Computed values

bare amorphous InGaZnO4, surface Zn atom (bonded to 3 O, and to Cl of the adsorbate; 1.6 Å below the adsorbate-free surface's top heavy atom) beside intact adsorbed TaCl5, coverage 0.86 per nm²; HSE06 ΔSCF on r2SCAN+rVV10 geometries (remark: its lab check passed, but had no case like this; one small patch, and a learned potential made the glass; partly dissociated, with a bond stretched by over 18%; a bond of the surface opens); core-level Zn 2p3/2 binding-energy shift (relative to the substrate's own line): 0.22 eV